A C atom (bonded to H and 2 C, and to Pd of the surface) of intact adsorbed hexafluoroacetylacetone (enol) on Pd(111) (clean surface) (coverage = 0.95/nm2) was studied in PBEsol ΔSCF on r2SCAN+rVV10 geometries (remark: its lab check passed, but had no case like this), where its core-level C 1s binding energy (from the Fermi level, calibrated to one measured line) equals 284.38 eV.
Within transition-state theory on PBEsol, a single adatom of Ru at a step of type A (square microfacet) on Hf(0001) (remark: the same calculation in r2SCAN+rVV10 missed its lab check on barriers; the prefactor is assumed, and may be tenfold off) is found to have a rate per path of descending the step by exchange (25 °C) of 280000 s⁻¹, a rate per path of descending the step by exchange (100 °C) of 7.3e+06 s⁻¹, a rate per path of descending the step by exchange (250 °C) of 3e+08 s⁻¹ and a rate per path of descending the step by exchange (400 °C) of 2.4e+09 s⁻¹.
Within r2SCAN molecular dynamics, the recoil ejection of Br from the surface of reconstructed bare m-HfO₂ (001), with O swapped for 2 Br at 2.8 nm⁻² (one trajectory with 5.589 eV imparted along the outward normal to the topmost atom, Br, held to the surface by 1 Br-Hf bond, 1.06 nm² surface cell at 0 K) (remark: the fragment may still share charge with the slab where its flight was stopped) is found to have a kinetic energy of the Br along the normal (at 15.37 fs) of 4.70 eV, a kinetic energy of the Br along the normal (at 32.37 fs) of 3.52 eV, a kinetic energy of the Br along the normal (at 50.37 fs) of 2.63 eV, a kinetic energy of the Br along the normal (at 71.37 fs) of 1.93 eV, a kinetic energy of the Br along the normal (at 95.37 fs) of 1.41 eV and a kinetic energy of the Br along the normal (at 122.37 fs) of 1.12 eV.
The Mn–H complex (Mn_{Ga}–Hᵢ) in α-GaN (spin magnetic moments of 3 and 4 μB in charge states +2 and +1, respectively) was studied in HSE06 (remark: the pair isn't bound at some charges; the carrier changes its orbital on the way; such barriers missed their lab check, and real ones can be far lower), where its Marcus capture barrier (electron capture at charge +2) equals 1.83 eV, its classical capture barrier from the configuration-coordinate curves (hole capture at charge +1) equals 0.07 eV and its Marcus capture barrier (hole capture at charge +1) equals 0.07 eV.